Compound	Symmetry	Case	Functional	Remark	Result
IrP2	P21/c	O on P's site, site 4e at 0.34 0.62 0.13	DD-RSH-CAM	further charges may be stable	donor level (+1/0) above Ev 0.49 eV; donor level (+1/0) below Ec 0.45 eV; acceptor level (0/-1) above Ev 0.76 eV; acceptor level (0/-1) below Ec 0.18 eV
Hf₃IrC	Cmcm	-	r²SCAN	-	electric field gradient Vzz at Ir 32.5 ×10²¹ V/m²; electric field gradient asymmetry η at the iridium nucleus 0.66; absolute value of eQV_zz/h at the iridium nucleus 641 MHz; highest Ir NQR frequency 343 MHz; electric field gradient Vzz at C -0.26 ×10²¹ V/m²
La₂(CN₂)₃	C2/m	temperature: 300 K	r²SCAN	-	κph ∥ a 4.0 W/m·K; lattice thermal conductivity along [010] 5.4 W/m·K; lattice thermal conductivity along [001] 8.5 W/m·K
BaAgSb	P6₃/mmc	-	GW (G₀W₀@HSE06)	-	calculated Eg^dir 1.31 eV; calculated Eg (with SOC) 0.60 eV; calculated min. direct gap (incl. SOC) 1.17 eV
Mg₃PtO₂(BO₃)₂	C2/m	p-type carriers	HSE06 + SOC	-	S at carrier concentration 1e+18 cm⁻³ and T = 600 K 784 uV/K; S at carrier concentration 1e+19 cm⁻³ and T = 600 K 586 uV/K; S at carrier concentration 1e+20 cm⁻³ and T = 600 K 389 uV/K; S at carrier concentration 1e+21 cm⁻³ and T = 600 K 199 uV/K
Sc2Zr8O19	P-4m2	electrons	r2SCAN + SOC	-	S at carrier concentration 1e+18 cm⁻³ and T = 300 K -463 uV/K; S at carrier concentration 1e+19 cm⁻³ and T = 300 K -264 uV/K; S at carrier concentration 1e+20 cm⁻³ and T = 300 K -78 uV/K
La₂Sc₂Si₂N	I4/mmm	-	r²SCAN	-	unscreened plasma frequency 1.85 eV; rms band velocity at the Fermi level 3.12 ×10⁵ m/s; ρ·λ 46.8 ×10⁻¹⁶ Ω m²; ωp,min 0.86 eV; maximum plasma energy ħω_p 2.18 eV; ρλ product along the best axis 33.9 ×10⁻¹⁶ Ω m²
B20 RuSi	-	-	r²SCAN	-	rms vibrational amplitude of ruthenium along a single axis at T = 0 K 0.030 angstrom; rms vibrational amplitude of silicon along a single axis at T = 0 K 0.045 angstrom
scheelite-type KTcO₄	-	temperature: 300 K	r²SCAN	-	κph ∥ a 1.1 W/m·K; lattice thermal conductivity along [010] 1.1 W/m·K
amorphous Be2Nb2O7 on 4H-SiC	-	-	r²SCAN	a learned potential made the glass	density ρ of the insulating film 3.436 g/cm^3; gate dielectric optical permittivity ε_opt 3.436
LaAuSi₂	Cmcm	recoil-free γ-ray resonance absorption by gold-197	r²SCAN	-	Au quadrupole splitting -1.11 mm/s; electric field gradient Vzz at Au -10.1 ×10²¹ V/m²; electric field gradient asymmetry η at the gold nucleus 0.45
Ag2HfF6	P-62m	Ta on Hf's site, in the growth that favours it most	r2SCAN with HSE06 band edges	further charges may be stable	E_form (EF at midgap) 1.48 eV
LiNbO3-type LiTaO₃	-	Taᵢ center, in the growth regime where the defect forms most readily	r2SCAN with HSE06 band edges	-	formation energy in the +1 charge state with the Fermi level at the valence band maximum -0.76 eV
Cs2KHgBr5	Cmc21	-	r2SCAN+rVV10	-	absolute value of eQV_zz/h at the mercury nucleus 59.5 MHz; highest Hg NQR frequency 31.8 MHz
ScZr₂Fe₉	R3̄m	-	r2SCAN + SOC	-	local orbital moment on Sc for spin quantisation along the c axis -0.007 μ_B; local orbital moment on Zr for spin quantisation along the c axis -0.022 μ_B; m_orb(Zr) for M ∥ a -0.018 μ_B
Y₃PdPt	P1̄	-	r²SCAN	-	electric field gradient Vzz at Pt 15.4 ×10²¹ V/m²; electric field gradient asymmetry η at the platinum nucleus 0.76
Ni2Pd8Ag	C2/m	-	r2SCAN + SOC	-	MCA constant 0.45 MJ/m³; magnetocrystalline anisotropy (MCA) 0.23 meV per magnetic atom; magnetic anisotropy field HK 3.5 T; magnetic hardness parameter κ 2.31; upper bound on (BH)_max 21 kJ/m³
FeP₄	C222₁	electrons as charge carriers	HSE06 + SOC	-	S at carrier concentration 1e+18 cm⁻³ and T = 600 K -632 uV/K; S at carrier concentration 1e+19 cm⁻³ and T = 600 K -435 uV/K; S at carrier concentration 1e+20 cm⁻³ and T = 600 K -252 uV/K; S at carrier concentration 1e+21 cm⁻³ and T = 600 K -125 uV/K
La₅Bi₂Sb₂	Cmce	recoil-free γ-ray resonance absorption by antimony-121	r2SCAN+rVV10	-	δIS (Sb, rel. to InSb) 1.17 mm/s; antimony nuclear quadrupole coupling e²Qq -2.22 mm/s; electric field gradient Vzz at Sb 5.06 ×10²¹ V/m²; electric field gradient asymmetry η at the antimony nucleus 0.83
chalcopyrite CdGeAs₂	-	V_As center	HSE	further charges may be stable	transition level (+1/-1) above Ev 0.20 eV; transition level (+1/-1) below Ec 0.32 eV
AgSO4	P-1	at 300 K	r²SCAN	-	median τ of heat-carrying phonons 6.2 ps
CmBr₂	P6₃/mmc	-	r2SCAN + SOC	-	MCA constant -0.45 MJ/m³; magnetocrystalline anisotropy (MCA) -0.26 meV per magnetic atom
Ba₂Pt₄Ga₃Sn	P4̄m2	-	r²SCAN	-	universal elastic anisotropy index 1.9
Ni₃RuIr₃	P6₃/m	-	r²SCAN	-	electric field gradient Vzz at Ir 1.89 ×10²¹ V/m²; electric field gradient asymmetry η at the iridium nucleus 0.87; absolute value of eQV_zz/h at the iridium nucleus 37.3 MHz; highest Ir NQR frequency 20.9 MHz